According to r²SCAN molecular dynamics, one impact of a neutral 50 eV Ar atom on bare Si(111), with adatoms and rest atoms (2×2) (incident along the normal, on a line that passes 1.28 Å from Si 1.3 Å below the top and 1.35 Å from Si 1.8 Å below the top, slab at 0 K, depths below the host's highest atom, negative above it) (remark: one trajectory, not a mean) has a projectile depth after 23 fs of 0.95 angstrom, a projectile depth after 28.8 fs of 1.55 angstrom, a projectile depth after 58.7 fs of 3.78 angstrom, a projectile depth after 202 fs of 4.75 angstrom, a projectile depth after 328 fs of 5.42 angstrom and a projectile depth after 496 fs of 3.65 angstrom.
At the r²SCAN molecular dynamics level, one impact of a neutral 25 eV Ar atom on (100)-oriented Ge slab with a 2×1 reconstruction and every dimer atom singly terminated by Cl (0° incidence, targeted 0.1 Å from the highest atom, which is Cl, passing 0.10 Å from Cl 2.0 Å over the top and 0.69 Å from Ge level with the top, 0 K slab, z positive into the surface from the host's highest atom) (remark: one trajectory, not a mean) shows a projectile depth after 1.2 fs of -5.70 angstrom, a projectile depth after 7.1 fs of -5.05 angstrom, a projectile depth after 13 fs of -4.40 angstrom, a projectile depth after 19.3 fs of -3.76 angstrom, a projectile depth after 25.9 fs of -3.30 angstrom and a projectile depth after 40.2 fs of -3.23 angstrom.
According to r²SCAN molecular dynamics, one impact of a neutral 5 eV O atom on rearranged form of bare β-Si3N4(0001) (incident along the normal, on a line that passes 1.78 Å from N 0.8 Å below the top and 0.46 Å from Si 1.9 Å below the top, slab at 0 K, depths below the host's highest atom, negative above it) (remark: one trajectory, not a mean) has a projectile depth after 1.1 fs of -1.66 angstrom, a projectile depth after 9.1 fs of -1.03 angstrom, a projectile depth after 16.8 fs of -0.40 angstrom, a projectile depth after 24.8 fs of 0.23 angstrom, a projectile depth after 31.3 fs of 0.60 angstrom and a projectile depth after 40.2 fs of 0.36 angstrom.
According to r²SCAN molecular dynamics, one impact of a neutral 25 eV He atom on bare W(100) (incident along the normal, on a line that passes 1.16 Å from W at the top and 1.63 Å from W at the top, slab at 0 K, depths below the host's highest atom, negative above it) (remark: one trajectory, not a mean) has a projectile depth after 400 fs of 3.47 angstrom.
According to r²SCAN molecular dynamics, one impact of a neutral 15 eV Ar atom on freestanding graphene (incident along the normal, aimed at a point 0.1 Å from the highest C atom, on a line that passes 0.10 Å from C at the top and 1.36 Å from C at the top, slab at 0 K, depths below the host's highest atom, negative above it) (remark: one trajectory, not a mean) has a projectile depth after 1.3 fs of -3.44 angstrom, a projectile depth after 8.9 fs of -2.79 angstrom, a projectile depth after 16.8 fs of -2.14 angstrom, a projectile depth after 28.6 fs of -1.40 angstrom, a projectile depth after 70.2 fs of -1.67 angstrom and a projectile depth after 98.8 fs of -2.27 angstrom.
According to r²SCAN molecular dynamics, one impact of a neutral 50 eV Ar atom on Cl-exchanged α-quartz SiO2(0001) (9.7 geminal silanols per nm², 6.3 OH→Cl exchanges per nm²) (normal incidence, aimed 0.1 Å from the highest Si atom, on a line passing 1.97 Å from Cl 2.7 Å above the top and 1.32 Å from H 1.7 Å above the top, slab at 0 K, depth measured below the host's highest atom, negative above it) (remark: one trajectory, not a mean) has a projectile depth after 493.9 fs of -4.51 angstrom.
At the r²SCAN molecular dynamics level, one impact of a neutral 50 eV Ar atom on Mo(110), with half a layer of O in threefold hollows (2×1) (incident along the normal, aimed at a point 0.1 Å from the middle of the widest gap between the top atoms, on a line that passes 1.57 Å from Mo 0.1 Å below the top and 1.60 Å from Mo 0.1 Å below the top, slab at 0 K, depths below the host's highest atom, negative above it) (remark: one trajectory, not a mean) shows a projectile depth after 132 fs of -3.81 angstrom.
According to r²SCAN molecular dynamics, one impact of a neutral 15 eV Ar atom on Cu(111) surface, bare before 9.1 Cl per nm² were added (incident along the normal, aimed at a point 0.1 Å from the highest atom, which is Cl, on a line that passes 0.11 Å from Cl 1.6 Å above the top and 1.10 Å from Cu 0.4 Å below the top, slab at 0 K, depths below the host's highest atom, negative above it) (remark: one trajectory, not a mean) has a projectile depth after 1.3 fs of -5.26 angstrom, a projectile depth after 8.9 fs of -4.61 angstrom, a projectile depth after 16.7 fs of -3.96 angstrom, a projectile depth after 25.1 fs of -3.33 angstrom, a projectile depth after 29.5 fs of -3.09 angstrom and a projectile depth after 58.3 fs of -3.00 angstrom.
At the r²SCAN molecular dynamics level, one impact of a neutral 35 eV Ar atom on uncovered TiN(100) substrate (normal incidence, aimed 0.1 Å from the center of the widest gap in the top layer, impact parameters 1.40 and 1.58 Å to two top-layer N atoms, slab temperature 0 K, depth measured from the topmost host atom (negative above it)) (remark: one trajectory, not a mean) shows a projectile depth after 29.8 fs of -0.48 angstrom, a projectile depth after 52.6 fs of 0.16 angstrom, a projectile depth after 117.1 fs of -0.69 angstrom, a projectile depth after 147.1 fs of -2.01 angstrom, a projectile depth after 170.1 fs of -3.29 angstrom and a projectile depth after 192.6 fs of -4.58 angstrom.